Computed values

crystal	system	theory	result
second transition state of In-O bond breaking during aqueous etching of In2O3 with HCl (modeled by the In(OH)2(H2O)-OIn(OH)2(H2O) cluster)	3 further explicit waters, etchant at 1 mol/L, its parts already together, a path on which the metal first binds the new group; at this point: In-O breaks	B3LYP-D4/C-PCM	In–O(leaving group) distance 3.000 Å; magnitude of the unstable-mode frequency 83 cm-1
aqueous InCl2(H2O)-OIn(OH)2(H2O)	before any attack on the bond shown by the dash	B3LYP-D4/C-PCM	In–O(leaving group) distance 2.118 Å